DFT results

Compound	Space group	Case	Method	Remark	Result
monoclinic HfO2	P21/c	Sc on Hf's site next to a vacancy of O, on the O site with 3 Hf neighbours at a mean 2.08 Å, net spin 0 μB at charge +1 and 1 μB at charge 0, in a metastable form at charge 0	DFT-r2SCAN	from an extrapolated curve; such barriers missed their lab check, and real ones can be far lower	classical thermal barrier for electron capture from the 1D configuration-coordinate model, starting charge state +1 0.01 eV
α-Al2O3	R-3c	Ga on Al's site next to interstitial H, net spin 0 μB at charge +1 and 1 μB at charge 0, in a metastable form at charge +1	DD-r²SCAN	one charge is never the lowest (negative U); one vibration describes it poorly; from an extrapolated curve; such barriers missed their lab check, and real ones can be far lower	classical thermal barrier for electron capture from the 1D configuration-coordinate model, starting charge state +1 0.17 eV; Eb (Marcus), electron capture, q = +1 0.10 eV
β-Ga2O3	C2/m	Na substituting for Ga, on the Ga site with 6 O neighbours at a mean 2.00 Å, net spin 0 μB at charge 0 and 1 μB at charge -1	DFT-HSE06	a lower electronic state was found; one vibration describes it poorly; the host also self-traps holes; such barriers missed their lab check, and real ones can be far lower	classical barrier for hole capture at charge state -1 (configuration-coordinate diagram) 0.61 eV
α-quartz SiO2	-	complex formed by P substituting for Si and a Si vacancy, net spin 1 μB at charge 0 and 0 μB at charge -1, in a metastable form at charge 0	HISS	the carrier changes its orbital on the way; from an extrapolated curve; such barriers missed their lab check, and real ones can be far lower	classical barrier for hole capture at charge state -1 (configuration-coordinate diagram) 0.16 eV
monoclinic ZrO2	-	Tc substituting for Zr, net spin 0 μB at charge +3 and 1 μB at charge +2	DD-r²SCAN	the host also self-traps holes; such barriers missed their lab check, and real ones can be far lower	classical barrier for hole capture at charge state +2 (configuration-coordinate diagram) 0.00 eV; hole capture barrier from Marcus theory (initial charge state +2) 0.00 eV
anatase (TiO2)	-	Cr substituting for Ti, net spin 1 μB at charge +1 and 2 μB at charge 0	HISS	such barriers missed their lab check, and real ones can be far lower	classical thermal barrier for electron capture from the 1D configuration-coordinate model, starting charge state +1 0.66 eV; Eb (Marcus), electron capture, q = +1 0.65 eV
4H-SiC	P63mc	Ru at an interstitial site, net spin 0 μB at charge +2 and 1 μB at charge +1	DD-r²SCAN	the carrier changes its orbital on the way; from an extrapolated curve; such barriers missed their lab check, and real ones can be far lower	classical thermal barrier for electron capture from the 1D configuration-coordinate model, starting charge state +2 0.88 eV
wurtzite AlN	P63mc	native N interstitial, net spin 1 μB at charge 0 and 0 μB at charge -1	HISS	such barriers missed their lab check, and real ones can be far lower	classical barrier for hole capture at charge state -1 (configuration-coordinate diagram) 1.53 eV; hole capture barrier from Marcus theory (initial charge state -1) 0.60 eV
wurtzite GaN	-	complex formed by Be substituting for Ga and Mg substituting for Ga, net spin 1 μB at charge +1 and 0 μB at charge 0	DFT-HSE06	one charge is never the lowest (negative U); the spin is unsure; such barriers missed their lab check, and real ones can be far lower	classical thermal barrier for electron capture from the 1D configuration-coordinate model, starting charge state +1 0.75 eV; classical barrier for hole capture at charge state 0 (configuration-coordinate diagram) 0.09 eV
zinc-blende GaAs	-	Bi substituting for Ga, net spin 1 μB at charge +1 and 0 μB at charge 0	DD-r²SCAN	such barriers missed their lab check, and real ones can be far lower	classical thermal barrier for electron capture from the 1D configuration-coordinate model, starting charge state +1 0.55 eV; Eb (Marcus), electron capture, q = +1 0.57 eV; classical barrier for hole capture at charge state 0 (configuration-coordinate diagram) 1.28 eV; hole capture barrier from Marcus theory (initial charge state 0) 1.04 eV